## (101)-oriented α-cristobalite SiO2 with a single-silanol surface concentration of 4.9 × 10¹⁴ cm⁻², C atom (in C7H10HfN; bonded to 3 H and N) of the adsorbed product of the step O-Hf(C5H5)(NMe2)2* → O-Hf(C5H5)(NMeCH2)* + HNMe2 (earlier: HfCp(NMe2)3 binds at O-H and loses NMe2 as HNMe2), coverage 0.61 per nm²
r2SCAN+rVV10 results
remark: the product may have lower forms
shortest bond length C-H: 1.09 Å
longest bond length C-H: 1.10 Å
bond length C-N: 1.45 Å
height above the adsorbate-free surface's top heavy atom: 1.6 Å